Calculated properties

half-Heusler FeSbTa, +0.5% (001) biaxial strain by PET-OMat-S (machine-learned potential) => cell volume per atom 17.7 Å^3/atom
Al2GaP2As (space group P3m1) by GFN1-xTB (tight binding) => cell volume per atom 21.9 Å^3/atom